formula	system	method	remark	result
isolated slab with 5 metal-atom layers built from bulk ferroelectric Pca21 ZrO$_{2}$ in the (111) orientation	bulk P along [001], NH$_{3}$ surface density of 3 per 46 Å² on each of the two faces	r²SCAN+rVV10	not checked against measurements	relaxation of the metal-layer spacing d_1,2 compared with the bulk crystal (first layer on the positive side of the polarization) -2.6 %; relaxation of the metal-layer spacing d_2,3 compared with the bulk crystal (first layer on the positive side of the polarization) 1.0 %; relaxation of the metal-layer spacing d_3,4 compared with the bulk crystal (first layer on the positive side of the polarization) 0.6 %; relaxation of the metal-layer spacing d_4,5 compared with the bulk crystal (first layer on the positive side of the polarization) -0.1 %
unsupported 3-cation-layer HfO$_{2}$ (111) slab cleaved from the monoclinic P21/c phase	4 O replaced by 2 F apiece on each surface per 49 Å² cell	r²SCAN+rVV10	not checked against measurements	surface relaxation of the metal-layer spacing d_1,2 compared with the bulk crystal (first layer outermost, mean of both surfaces) 0.3 %